r2SCAN+rVV10 run on pyridine adsorbed on α-cristobalite SiO2(101) with 4.9 single silanols per nm², coverage 0.61 per nm², intact finished: adsorption-induced deformation energy of the surface = 0.29 eV, adsorbate distortion energy = 0.01 eV, interaction energy of the strained adsorbate and surface in the distortion/interaction analysis = -1.18 eV, change in nonlocal dispersion energy on adsorption = -0.25 eV